When Zr6CuAu (space group Pm-3) is calculated with r²SCAN, the volume is 21 Å³/atom.
We ran r2SCAN+rVV10 on SnRbCsS3 (space group C2/m) and found that its volume is 34 Å³/atom.